DFT results

orthorhombic MgZn4S4Te (Imm2, #44) was studied in DFT (PBEsol), where its hole mass (harmonic mean over directions) equals 0.514 m_e.
Within DFT (r2SCAN), monoclinic C4H12CuN2O4 (P21/c, #14) (at a pressure of 2 GPa) is found to have a hole mass (harmonic mean over directions) of 4.665 m_e and a largest spin moment on one atom of 0.622 μB.